With r2SCAN meta-GGA, we obtain for orthorhombic cyclooctasulfur monoxide (S8O) (space group Pca21, #29) a G of 4 GPa and a Young's modulus of 10 GPa. Calculations on tetragonal MgGa2SnN4 (space group I-42m, #121) with r²SCAN+rVV10 yield a G of 83 GPa and a Young's modulus of 214 GPa. With r2SCAN meta-GGA, we obtain for tetragonal cadmium silicon phosphide (CdSiP2) (space group I-42d, #122) a G of 43 GPa and a Young's modulus of 110 GPa. With r²SCAN+rVV10, we obtain for rhombohedral Zn5Se4S (space group R3m, #160) a G of 31 GPa and a Young's modulus of 80 GPa.